Calculated properties

ZnO (space group P63mc) with 1.39% Mn occupancy of the Zn sites (5.9×10²⁰ Mn atoms per cm³), periodic dopants in the neutral charge state, lattice vectors of the r2SCAN-relaxed undoped host, spin-orbit effects omitted by r2SCAN meta-GGA (remark: not checked against measurements; one dopant per cell can't show mixed charge states) => number of free carriers each dopant contributes to the host bands 0.00
cubic BN (F-43m) doped with C on 6.25% of the B sites (5.3×10²¹ cm⁻³), neutral dopants in a periodic supercell, lattice constants fixed at the undoped r2SCAN values, 3m site symmetry, without SOC by TASK on r²SCAN geometries (remark: not checked against measurements; one dopant per cell can't show mixed charge states) => number of free carriers each dopant contributes to the host bands 0.00
InAlP2 (P-4m2) with O on 1.56% of the P sites (3.4×10²⁰ cm⁻³), ordered alloy, periodic array of neutral dopants, at the undoped r2SCAN lattice, no spin-orbit coupling by LAK on r²SCAN geometries (remark: not checked against measurements; one dopant per cell can't show mixed charge states) => number of free carriers each dopant contributes to the host bands 0.00